1. LaScMg6 (P4/mmm, No. 123): r²SCAN bulk modulus 41 GPa
2. K4Au7Ge2 (R-3m, No. 166): r²SCAN bulk modulus 47 GPa
3. V2P (Pnma, No. 62): r²SCAN bulk modulus 219 GPa
4. Mg4TiIn5 (P4/mmm): r²SCAN bulk modulus 55 GPa
5. Ti3Mo3B4 (Amm2, No. 38): r²SCAN bulk modulus 254 GPa
6. Sc8SnS4 (I4/m, No. 87): r²SCAN bulk modulus 83 GPa
7. Y6PdSi2 (P-62m, No. 189): r²SCAN bulk modulus 67 GPa
8. Y6P3SeS2 (C2/m, No. 12): r²SCAN bulk modulus 90 GPa
9. PrAg2In (Fm-3m): r²SCAN bulk modulus 77 GPa
10. Ti4CSb2N (P-3m1): r²SCAN bulk modulus 153 GPa
11. YCuSe2 (C2/m, No. 12): r²SCAN bulk modulus 56 GPa
12. AlPSeS3 (P1, No. 1): r²SCAN bulk modulus 26 GPa
13. Y3Ni4Si4 (Immm, No. 71): r²SCAN bulk modulus 128 GPa
14. Y2Ga8Al (P4/mmm, No. 123): r²SCAN bulk modulus 70 GPa
15. SrLa2Si2 (P4/mbm, No. 127): r²SCAN bulk modulus 53 GPa
16. Nb6FePt (Pm-3, No. 200): r²SCAN bulk modulus 196 GPa